DFT results

According to DFT-PBE, PtHg2 (Fm-3m) (remark: without LO-TO splitting) has an ω_max(Γ) of 104 1/cm.
According to DFT-PBE, Au1 In1 Se2 (P3m1, no. 156) has an atomic volume of 30 A^3/atom.
According to MACE-MPA-0 (machine-learned potential), FePtPdNi (Pmmm) (-1% uniaxial strain along [010]) has an energy relative to the unstrained structure of 0.675 meV atom⁻¹ and a uniaxial tensile stress (negative in compression) of -1.563 GPa.
At the PET-OMat-S (machine-learned potential) level, ordered Sc0.4In0.2Al0.4N (Immm, no. 71) (-1.5% strain applied along the [100] axis) shows an atomic volume of 11 A^3/atom.